DFT results

C<sub>20</sub>H<sub>18</sub>N<sub>2</sub>O<sub>8</sub> [P-1, #2] / r2SCAN+rVV10 / energy separation ΔE to the next valence band: 0.02 eV
CaLaGa3S7 [P21] / DFT (r2SCAN) / energy separation ΔE to the next valence band: 0.01 eV
MgAl<sub>6</sub>O<sub>10</sub> [Cm, #8] / DFT (r2SCAN) / energy separation ΔE to the next valence band: 0.74 eV
Na<sub>2</sub>AgPmBr<sub>6</sub> [R3, #146] / r2SCAN+rVV10 / energy separation ΔE to the next valence band: 0.00 eV
Rb<sub>3</sub>ErTm<sub>2</sub>Te<sub>6</sub> [C2/m, #12] / r2SCAN+rVV10 / energy separation ΔE to the next valence band: 0.00 eV
C<sub>28</sub>H<sub>38</sub>Br<sub>2</sub>Cu<sub>2</sub>N<sub>2</sub>P<sub>2</sub>PtS<sub>2</sub> [P-1, #2] / r2SCAN+rVV10 / energy separation ΔE to the next valence band: 0.05 eV
Bi<sub>4</sub>SeS<sub>5</sub> [C2/m, #12] / r2SCAN+rVV10 / energy separation ΔE to the next valence band: 0.19 eV
CuScS2 [C2/m] / DFT (r2SCAN) / energy separation ΔE to the next valence band: 0.18 eV
Rb3BiCd2O6 [C2/m] / DFT (r2SCAN) / energy separation ΔE to the next valence band: 0.00 eV
C<sub>18</sub>H<sub>12</sub>BeN<sub>2</sub>O<sub>2</sub>S<sub>2</sub> [Aea2, #41] / r2SCAN+rVV10 / energy separation ΔE to the next valence band: 0.00 eV
C<sub>24</sub>H<sub>12</sub>B<sub>2</sub>N<sub>4</sub>O<sub>4</sub> [P-1, #2] / r2SCAN+rVV10 / energy separation ΔE to the next valence band: 0.18 eV
Nd<sub>4</sub>B<sub>4</sub>O<sub>11</sub>F<sub>2</sub> [C2/c, #15] / DFT (r2SCAN) / energy separation ΔE to the next valence band: 0.00 eV
NaAgSnBr<sub>6</sub> [P312, #149] / r2SCAN+rVV10 / energy separation ΔE to the next valence band: 0.00 eV
PbSe2 [C2/m] / r2SCAN+rVV10 / energy separation ΔE to the next valence band: 0.01 eV
SrAgInF<sub>6</sub> [P4<sub>2</sub>nm, #102] / DFT (r2SCAN) / energy separation ΔE to the next valence band: 0.00 eV
Ge(PO<sub>4</sub>)F [Pnma, #62] / DFT (r2SCAN) / energy separation ΔE to the next valence band: 0.00 eV